First-principles data

[DFT (PBE)] GdPt2AgZn2 in Imm2: DOS within ~0.2 eV of EF = 0.425 states/eV per atom, spin polarisation of the electronic states near the Fermi level = -12.04 %, largest single-site spin moment (m_max) = 6.804 μ_B